Computed values

MnGeSe₄ (P2/m), without spin polarization
functional: DFT (LDA)
remark: doubtful: it includes the strain energy of another functional's geometry
energy relative to the FM-initialized state: 333.3 meV per Mn atom

PtSrF₆ (Fm-3m), biaxially strained by +4.5% in the (001) plane
functional: hybrid DFT (HSE06)
computed bandgap energy: 4.74 eV

Ir12Co2Ni (I4/m)
functional: PET-OMat-S (machine-learned potential)
atomic volume: 13.8 A^3/atom

trirutile Ta₂ZnO₆
functional: hybrid DFT (HSE06)
remark: doubtful
conduction-band effective mass: 2.35 m_e

VLiSe₂ (R3m), biaxially strained by +0.75% in the (0001) plane
functional: DFT-PBEsol
hole conductivity effective mass (directional harmonic mean): 1.228 m_e
energy difference ΔE with respect to the unstrained lattice: 1.005 meV per atom
average in-plane stress (σxx + σyy)/2 (tensile > 0): 1.300 GPa

CsCl-type RuTa
functional: r2SCAN-L
average DOS within approximately ±0.2 eV of the Fermi level: 1.609 states/eV per atom
Fermi-surface average of vF: 3.289 10⁵ m/s

NiMn₅ (P6₃/mmc)
functional: DFT-PBEsol
magnetic moment per atom: 0.71 μB/atom

KYS2 (R-3m), on the lattice of KLaS2
functional: r2SCAN+SOC
conduction-band effective mass: 0.68 m_e

MnGdSi (P4/nmm), biaxially strained by -1% in the (100) plane
functional: PET-OMat-S (machine-learned potential)
atomic volume: 18.4 A^3/atom

Nb₅Te₄ (I4/m), shear strain of +2.25% between the [001] and [100] directions
functional: SevenNet-l3i5 (machine-learned potential)
energy difference ΔE with respect to the unstrained lattice: 1.625 meV per atom
σ_shear: 1.036 GPa

Mn₃V₅ (P4/mmm)
functional: DFT-PBEsol
atomic volume: 11.8 A^3/atom

MgBaNH (P6₃mc)
functional: DFT (r2SCAN)
atomic volume: 17.6 A^3/atom

ErSeI (Pmmn), (001) biaxial strain, ε∥ = +1%, ε⊥ = 0
functional: rVV10+SOC
remark: not the ground state
computed bandgap energy: 0.00 eV

In₂AgF₇ (R-3m)
functional: PET-OMAD-S (machine-learned potential)
atomic volume: 13.3 A^3/atom

BiLaKCsS₄ (P2/m)
functional: DFT (r2SCAN)
remark: doubtful
conduction-band effective mass: 0.47 m_e

Ba2PbMoO6 (C2/m)
functional: SevenNet-0 (machine-learned potential)
bulk modulus B0: 99 GPa

IrRhBaSi₂ (I-4m2)
functional: SCAN
average DOS within approximately ±0.2 eV of the Fermi level: 0.229 states/eV per atom

Co₂Pu (Fd-3m)
functional: rev-vdW-DF2
computed bandgap energy: 0.00 eV

BaAuZn2Si (I4mm)
functional: DFT (r2SCAN)
atomic volume: 21.4 A^3/atom

HgZn₃S₄ (Pmm2)
functional: PET-OMat-S (machine-learned potential)
atomic volume: 21.7 A^3/atom

Al₄Ga₄Te₃SeS₄ (P3m1), -1.5% uniaxial deformation along [11-20]
functional: rev-vdW-DF2
energy difference ΔE with respect to the unstrained lattice: 1.473 meV per atom
uniaxial stress (tension positive): -1.203 GPa

TaV₂TiC₄ (P2/m)
functional: PET-OMat-S (machine-learned potential)
arithmetic mean of the Voigt and Reuss shear moduli: 176.7 GPa
VRH Young's modulus: 438.1 GPa
polycrystalline Poisson's ratio ν (Hill average): 0.239
polycrystalline longitudinal sound velocity: 8.052 km/s
polycrystalline shear wave velocity: 4.713 km/s
Debye temperature derived from elastic moduli: 725.1 K

ZnHg₃S₂Te₂ (P3m1), in the Cd₃ZnS₂Te₂ lattice
functional: DFT-PBEsol
bulk modulus B0: 57 GPa

perovskite GaYO₃
functional: SCAN0
computed bandgap energy: 6.92 eV